PbCl2 (space group P2_1/m, no. 11), +1.5% biaxial strain in the (100) plane, other dimensions held / HSE (remark: doubtful: the k-points may have missed a band edge, or a crossing of bands) / calculated direct band gap 4.715 eV; vs lab value: unstrained PbCl2 (orthorhombic, Pnma): band gap = 4.86 eV (5 K, from n=1 and n=2 excitons, assumed hydrogenic, exciton series)
LiFeSeS (space group I2_12_12_1, no. 24) / HSE (remark: not the ground state; doubtful) / volume 19.4 A^3/atom